Calculated properties

Crystal, Symmetry, Functional, Calculated spin-orbit-corrected G0W0 minimum direct gap [eV], Calculated energy difference between the lowest direct and fundamental quasiparticle gaps (G₀W₀ including spin–orbit coupling) [eV]
Na6MgO4, P63mc, G0W0@r2SCAN, 5.07, 0.04
Li2BeSiS4, Pmn21, G0W0@r2SCAN, 4.82, 0.00